Simulation summary

We ran MACE-MPA-0 (machine-learned potential) on Pt_Ag in In6AgBa (space group P4/mmm, no. 123) (sublattice concentration 1/4) and found that its substitution energy E_sub is -1.21 eV.
When Pd_Ag in In2Cu2AgNi (space group P3m1, no. 156) (sublattice concentration 1/6) is calculated with GGA-PBEsol, the substitution energy E_sub is -0.75 eV.
We ran r2SCAN+rVV10 on Ru_Re in ReSTe (space group I-4m2, no. 119) (sublattice concentration 1/8) and found that its substitution energy E_sub is 0.62 eV.
We ran r2SCAN meta-GGA on Pd_W in tungsten digermanide (space group I4/mmm, no. 139) (sublattice concentration 1/9) and found that its substitution energy E_sub is 0.65 eV.
When Br_S (site 1 of 5) in Sn2Pb4S5Se (space group Pm, no. 6) (sublattice concentration 1/20) is calculated with DFT-LDA (remark: doubtful: it includes the strain energy of another functional's geometry), the substitution energy E_sub is -0.10 eV.
We ran SevenNet-l3i5 (machine-learned potential) on Ba_Sr in double perovskite strontium aluminum tantalate (space group Fm-3m, no. 225) (sublattice concentration 1/8) and found that its substitution energy E_sub is 0.51 eV.
When Tl_Al in AlV4MgC2 (space group P-6m2, no. 187) (sublattice concentration 1/4) is calculated with r2SCAN meta-GGA, the substitution energy E_sub is 1.48 eV.
We ran r2SCAN meta-GGA on P substituting for N in NiCN2 (space group Cmcm) (1 in 16) and found that its substitution energy E_sub is 2.11 eV.
We ran GGA-PBEsol on Cd substituting for Al in Pt4Pd3Al (space group C2/m) (1 in 4) and found that its substitution energy E_sub is 2.15 eV.
When Ga_Cd (site 4 of 6) in Cd6STe5 (space group P3m1, no. 156) (sublattice concentration 1/18) is calculated with HSE06 hybrid DFT (remark: doubtful: it includes the strain energy of another functional's geometry), the substitution energy E_sub is 1.32 eV.
When Pb substituting for Zr in 1T-ZrTe2 (space group P-3m1) (1 in 9) is calculated with vdW-DF3-opt1, the substitution energy E_sub is 3.07 eV.
When As substituting for Ta (site 2 of 2) in 6R-TaS2 (space group R3m) (1 in 8) is calculated with rVV10, the substitution energy E_sub is 3.78 eV.